Calculated properties

formula, case, functional, result
transition state for the gas-phase ligand-exchange reaction SiBr4 + Si2H6 → SiHBr3 + SiH3SiH2Br, on the singlet potential energy surface, ωB97X-D3(BJ), Si···Br separation in the bond undergoing cleavage 2.33 Å; Mayer bond order of the scissile silicon–bromine bond 0.86; Si···H separation in the bond undergoing cleavage 1.67 Å; Mayer bond order of the scissile silicon–hydrogen bond 0.43; distance between the Si and H atoms of the bond being made 1.62 Å; Mayer's bond order for the nascent silicon-hydrogen bond 0.49
transition state of the gas-phase abstraction reaction between SiBr4 and CH3 to give SiBr3 and CH3Br, S = 1/2 pathway, ωB97X-D3(BJ), Si···Br separation in the bond undergoing cleavage 2.54 Å; Mayer bond order of the scissile silicon–bromine bond 0.68; distance between the C and Br atoms of the bond being made 2.08 Å; Mayer's bond order for the nascent carbon-bromine bond 0.71